DFT results

compound & symmetry & system & functional & result \\
\hline
CuAlCl$_{4}$ & P$\bar{4}$2c, tetragonal & +0.5% uniaxial strain along [001] & MACE-MPA-0+D3(BJ) (machine-learned potential) & energy relative to the unstrained cell 0.024 meV/atom; uniaxial stress, positive in tension 0.065 GPa \\
TiSnS$_{2}$Se$_{2}$ & P3m1, trigonal & -3% biaxial strain in the (0001) plane & MACE-MPA-0+D3(BJ) (machine-learned potential) & energy relative to the unstrained cell 20.32 meV/atom; mean in-plane stress, positive in tension -5.146 GPa \\